Simulation summary

Calculations on Ag2VCl5Br in I4mm, #107 with DFT (PBEsol) yield a volume per atom of 28.8 Å^3/atom. Calculations on Ta4InC2As in P-6m2, #187 with r²SCAN+SOC yield a volume per atom of 14.9 Å^3/atom. With DFT-LDA, we obtain for Sr2Ca3Ir2 in C2/m a volume per atom of 26.6 Å^3/atom. Calculations on Ru7Ni in Fm-3m, #225 with SevenNet-0 (machine-learned potential) yield a volume per atom of 13.7 Å^3/atom.